First-principles data

Calculations on a neutral Se vacancy (site 1 of 4) in 4H-NbSe2 (P-6m2) (36-atom cell) with r2SCAN+D3(BJ) yield a mean radial displacement of the defect's first coordination shell (positive outward) of 0.280 Å and a max. displacement of host atoms of 0.649 Å.
Calculations on monoclinic Sn$_{2}$ZrGeSi$_{2}$N$_{8}$ (Pm, no. 6) with DFT (LDA) yield a m$_{e}$* of 0.31 m_e.